Simulation summary

crystal & space group & case & method & CBM effective mass [m_e] \\
\hline
MgCd2ZnTe4 & Cm & - & DFT (PBE) & 0.09 \\
F2 Ge1 & Pnma & biaxial ε∥ = -1.5%, (001) plane & PBE+D3(BJ) & 1.00 \\